Calculated properties

LAK on r²SCAN geometries gives an O atom (bonded to 2 In and 1 Ga; 3.65 Å from the defect) at interstitial H (charge -1; as a hydroxyl; nearest metals Ga at 2.5 Å, In at 2.5 Å, In at 2.7 Å, In at 2.7 Å and In at 2.8 Å) in amorphous In-Ga oxide (In:Ga = 1:1) (remark: such values missed their lab check; a learned potential made the glass; it may ionize in a larger cell; metals trap two of the electrons, and in HSE06 such forms are almost never as stable as charge +1; includes a lasting rearrangement of the glass) a nuclear quadrupole coupling constant C_Q of ¹⁷O of 2.79 MHz.
HSE06 on r²SCAN geometries gives an O atom (bonded to 1 In, 2 Ga and 1 Zn; 3.18 Å from the defect) at interstitial H (charge -1; as a hydroxyl; nearest metals Zn at 2.5 Å, Zn at 2.5 Å, In at 2.7 Å, Ga at 2.7 Å and Zn at 3.2 Å) in amorphous In-Ga-Zn oxide (In:Ga:Zn = 2:1:3) (remark: such values missed their lab check; a learned potential made the glass; it may ionize in a larger cell; metals trap two of the electrons, and in HSE06 such forms are almost never as stable as charge +1) a nuclear quadrupole coupling constant C_Q of ¹⁷O of -1.49 MHz.
r²SCAN predicts that an O atom (bonded to 3 In and 1 Zn; 3.84 Å from the defect) at interstitial H (charge -1; as a hydroxyl; nearest metals Zn at 2.5 Å, Zn at 2.6 Å, Zn at 2.6 Å, In at 2.7 Å and In at 2.8 Å) in a-InZnO (In:Zn = 2:1) (remark: such values missed their lab check; a learned potential made the glass; it may ionize in a larger cell; metals trap two of the electrons, and in HSE06 such forms are almost never as stable as charge +1) has a nuclear quadrupole coupling constant C_Q of ¹⁷O of -1.96 MHz and an EFG asymmetry parameter η of 0.55.
r²SCAN predicts that an O atom (bonded to 3 Ga at 1.86 to 2.09 Å) in a-InGaO (In:Ga = 1:5) (quenched structure 3, no defects) (remark: such values missed their lab check; a learned potential made the glass) has a nuclear quadrupole coupling constant C_Q of ¹⁷O of 3.67 MHz and an EFG asymmetry parameter η of 0.50.
r²SCAN predicts that an O atom (bonded to 2 Ga and 1 Zn; 2.42 Å from the defect) (the higher in coupling of 2 such) at interstitial H (charge -1; as a hydroxyl; nearest metals Ga at 2.5 Å, Zn at 2.6 Å, Ga at 2.7 Å, Zn at 2.8 Å and Ga at 3.0 Å) in amorphous Ga-Zn oxide (Ga:Zn = 5:1) (remark: such values missed their lab check; a learned potential made the glass; metals trap two of the electrons) has a nuclear quadrupole coupling constant C_Q of ¹⁷O of 4.88 MHz and an EFG asymmetry parameter η of 0.52.
LAK on r²SCAN geometries gives an O atom (bonded to 2 In and 1 Ga; 2.74 Å from the defect) at an O vacancy holding one H (charge -1; as H on metal; the missing O was bonded to 1 In, 1 Ga and 2 Zn; nearest metals Ga at 1.8 Å, Zn at 1.8 Å, In at 2.4 Å, Zn at 2.4 Å and Ga at 2.6 Å) in amorphous mixed oxide of indium, gallium and zinc in the atomic proportions 3:2:1 (remark: such values missed their lab check; a learned potential made the glass; it may ionize in a larger cell; metals trap two of the electrons, and in HSE06 such forms are almost never as stable as charge +1) a nuclear quadrupole coupling constant C_Q of ¹⁷O of 4.12 MHz.
LAK on r²SCAN geometries gives an O atom (bonded to 4 In; 3.60 Å from the defect) at interstitial H (charge +1; as a hydroxyl; nearest metals In at 2.6 Å, In at 2.8 Å, In at 2.8 Å, Ga at 3.3 Å and In at 3.6 Å) in a-InGaO (In:Ga = 2:1) (remark: such values missed their lab check; a learned potential made the glass) a nuclear quadrupole coupling constant C_Q of ¹⁷O of 2.56 MHz.
r²SCAN predicts that an O atom (bonded to 3 In; 3.97 Å from the defect) at an O vacancy holding one H (charge -1; as H on metal; the missing O was bonded to 3 In and 1 Ga; nearest metals In at 1.9 Å, In at 2.0 Å, Ga at 2.1 Å, In at 2.7 Å and Ga at 3.7 Å) in amorphous In-Ga oxide (In:Ga = 3:1) (remark: such values missed their lab check; a learned potential made the glass; it may ionize in a larger cell; metals trap two of the electrons, and in HSE06 such forms are almost never as stable as charge +1) has a nuclear quadrupole coupling constant C_Q of ¹⁷O of 4.77 MHz and an EFG asymmetry parameter η of 0.17.
HSE06 on r²SCAN geometries gives an O atom (bonded to 1 In, 1 Ga and 1 Zn; 2.80 Å from the defect) at an O vacancy with one H 4.0 Å away (charge -1; as H on metal; the missing O was bonded to 1 In, 1 Ga and 1 Zn; the metals nearest to the vacant site are Ga at 1.4 Å, In at 1.7 Å, Zn at 2.2 Å, Zn at 3.3 Å and In at 3.5 Å) in InGaZnO4 in the amorphous phase (remark: such values missed their lab check; a learned potential made the glass; metals trap two of the electrons, and in HSE06 such forms are almost never as stable as charge +1) a nuclear quadrupole coupling constant C_Q of ¹⁷O of 5.09 MHz.
HSE06 on r²SCAN geometries gives an O atom (bonded to 1 Ga and 2 Zn; 3.91 Å from the defect) at interstitial H (charge -1; as a hydroxyl; nearest metals Ga at 2.5 Å, Zn at 2.5 Å, Zn at 2.5 Å, Zn at 2.6 Å and Ga at 2.7 Å) in a-GaZnO (Ga:Zn = 2:1) (remark: such values missed their lab check; a learned potential made the glass; metals trap two of the electrons; includes a lasting rearrangement of the glass; the sign means little, as η is near 1) a nuclear quadrupole coupling constant C_Q of ¹⁷O of 4.55 MHz.
LAK on r²SCAN geometries gives an O atom (bonded to 4 Zn; 3.91 Å from the defect) at interstitial H (charge -1; as H on metal; nearest metals Zn at 1.7 Å, Ga at 1.7 Å, Zn at 2.5 Å, Zn at 2.9 Å and Zn at 3.1 Å) in amorphous mixed oxide of indium, gallium and zinc in the atomic proportions 1:3:6 (remark: such values missed their lab check; a learned potential made the glass; usually not the lowest form at this charge) a nuclear quadrupole coupling constant C_Q of ¹⁷O of 2.37 MHz.
r²SCAN gives an O atom (bonded to 1 In and 2 Ga at 1.82 to 2.15 Å) in a-InGaO (In:Ga = 1:2) (quenched structure 4, no defects) (remark: such values missed their lab check; a learned potential made the glass) a nuclear quadrupole coupling constant C_Q of ¹⁷O of 4.89 MHz and an EFG asymmetry parameter η of 0.36.